Simulation summary

r2SCAN meta-GGA run on YZrP [Pnma] finished: magnetization M = 0.0 μB/atom
HSE06 hybrid DFT run on InTe [P63/mmc] finished: magnetization M = 0.0 μB/atom
r²SCAN+D4 run on NbOBr3 [Imm2] finished: magnetization M = 0.0 μB/atom
DFT (PBEsol) run on RhO2 [P42/mnm] finished: magnetization M = 0.0 μB/atom